DFT results

When Sr3BAsO3 (space group P63/mmc, No. 194) is calculated with MACE-MPA-0 (machine-learned potential), the minimum optical phonon frequency ω_min at the Γ point (imaginary modes negative) is 63.06 1/cm.